DFT results

Task: estimate the r2SCAN+rVV10 result for a slab model of the orthorhombic Pbcn Hf0.5Zr0.5O2 (100) surface (free-standing, 6 cation layers) (Miller indices referred to a 4.9 × 5.7 × 5.2 Å cell, alternating Hf and Zr planes, under +3% biaxial strain, clean surfaces) (remark: not checked against measurements).
Answer: average bond length d_avg of surface O coordinated to 2 metal atoms 1.96 Å, average Bader charge on surface O atoms bonded to 2 cations -1.22 e, average bond length d_avg of surface O coordinated to 3 metal atoms 2.09 Å and average Bader charge on surface O atoms bonded to 3 cations -1.31 e

Q: What does r2SCAN+rVV10 give for a free-standing (010) film of 3 cation layers cut from monoclinic (P21/c) ZrO2 (bare) (remark: not checked against measurements; it may have no barrier to the lower form; only metastable)?
A: The average bond length d_avg of surface O coordinated to 2 metal atoms is 1.97 Å, the average Bader charge on surface O atoms bonded to 2 cations is -1.21 e, the average bond length d_avg of surface O coordinated to 3 metal atoms is 2.16 Å and the average Bader charge on surface O atoms bonded to 3 cations is -1.37 e.

Q: What does r2SCAN+rVV10 give for a free-standing (110) film of 3 cation layers cut from polar orthorhombic (Pmn21) HfO2 (indexed on a 3.4 × 5.1 × 3.8 Å cell, bare) (remark: not checked against measurements)?
A: The average bond length d_avg of surface O coordinated to 2 metal atoms is 2.03 Å, the average Bader charge on surface O atoms bonded to 2 cations is -1.29 e, the average bond length d_avg of surface O coordinated to 3 metal atoms is 2.14 Å, the average Bader charge on surface O atoms bonded to 3 cations is -1.34 e, the average bond length d_avg of surface O coordinated to 4 metal atoms is 2.19 Å and the average Bader charge on surface O atoms bonded to 4 cations is -1.34 e.